Calculated properties

* MoW2Nb(010) surface [#71], 4.5 Å slab: r2SCAN vacuum work function 4.48 eV
* Al2ZnW(100) surface [#119], 9.2 Å slab: r2SCAN+D3(BJ) vacuum work function 4.36 eV
* L1₂-ordered AgPd3(111) surface, 9.0 Å slab: PBEsol vacuum work function 5.20 eV
* GaCu2Zr(10-10) surface [#194], 10.8 Å slab: SG4 vacuum work function 3.53 eV
* AlAuTa2(100) surface [#139], 9.7 Å slab: PBEsol vacuum work function 4.31 eV
* Hf2MnRh, (110) film, about 9 Å thick, with Cu for the outermost Mn: HSE06 vacuum work function 4.03 eV
* Au3Mn(100) surface [#139], 8.0 Å slab: LDA vacuum work function 4.84 eV
* MgNiN [P4/mmm], (110) surface, 6.6 Å film: PBEsol vacuum work function 4.10 eV
* Hf2Ge(101) surface [#140], 6.1 Å slab: LDA vacuum work function 3.41 eV
* IrNiO4, (010) film, about 12 Å thick ({110} on the underlying tetragonal axes): vdW-DF-C09 vacuum work function 6.81 eV
* Ta2NiGe [P21/m], (100) surface, 9.6 Å film: r2SCAN+rVV10 vacuum work function 3.75 eV
* BiAu, film, in (10-10) orientation,, ~12 Å thick, outermost Bi replaced by Sn: HSE06 (remark: doubtful) vacuum work function 4.29 eV
* MoTaSi, film, in (010) orientation,, ~12 Å thick ({100} of the parent tetragonal lattice), outermost Ta replaced by Ti: PBEsol vacuum work function 3.78 eV
* WTaGe2Si2(110) surface [#123], 6.9 Å slab: PBEsol vacuum work function 4.37 eV
* Mg6Pd2Cu [P-3m1], (11-20) surface, 9.1 Å film: HSE06 vacuum work function 3.87 eV
* RuCa2Si2(010) surface [#12], 8.5 Å slab: r2SCAN+rVV10 vacuum work function 3.42 eV
* ScAgGa, (100) film, about 9 Å thick ({11-20} on the underlying hexagonal axes): HSE06 vacuum work function 4.34 eV
* ZnCu2AuY4(10-10) surface [#166], 4.3 Å slab: BLYP vacuum work function 1.95 eV
* Hf6PdGa2 [P-62m], (10-10) surface, 13.5 Å film: PBEsol vacuum work function 4.16 eV
* Sn4RhLa2(010) surface [#38], 6.9 Å slab: optB88-vdW (remark: doubtful: the cell's symmetry or starting geometry may have kept it from a lower structure) vacuum work function 3.85 eV
* LaSnO, (100) film, about 10 Å thick (on the ordered crystal's own axes), with Lu for the outermost La: rev-vdW-DF2 vacuum work function 3.44 eV
* CuAu2Ca2(100) surface [#71], 8.4 Å slab: r2SCAN vacuum work function 3.14 eV
* WVTi(100) surface [#129], 9.3 Å slab: r2SCAN vacuum work function 3.81 eV
* CaPd4Bi2 [P42/mnm], (100) surface, 12.0 Å film: TM vacuum work function 3.55 eV
* Zn2RuSi, film, in (10-10) orientation,, ~10 Å thick, indexed on the ordered crystal's axes: r2SCAN vacuum work function 4.33 eV
* Y3PdAg2 [P4/mmm], (110) surface, 7.5 Å film: optB86b-vdW vacuum work function 3.44 eV
* BiSbTe2Se, neutral selenium-on-antimony antisite defect (next to 1 Se and 5 Te) in a sheet, 20 atoms/cell: PBEsol+D3(BJ) (remark: doubtful) vacuum work function 5.14 eV
* Ni2Mo(001) surface [#63], 10.4 Å slab: MS1 vacuum work function 4.95 eV
* Al3Pd(100) surface [#62], 16.8 Å slab: HSE06 vacuum work function 4.08 eV
* Ir5Cr, film, in (10-10) orientation,, thickness ≈ 12 Å, indexed as {11-20} in the underlying hexagonal cell: HSE06 vacuum work function 4.90 eV
* Zn2Cu4Y3(010) surface [#12], 8.5 Å slab: PBEsol vacuum work function 3.66 eV
* AlAu2Sr2(100) surface [#43], 10.8 Å slab: HSEsol vacuum work function 2.97 eV